Simulation summary

According to rev-vdW-DF2, adsorbed RhCl on Rh(111) with preadsorbed Cl at 6.0 atoms/nm² (surface cell area 1.01 nm²) (remark: an adsorbed state may be short-lived) has a minimum Rh-Rh bond length between adsorbate and surface of 2.40 Å and a r(Rh–Cl) within the adsorbate of 2.21 Å.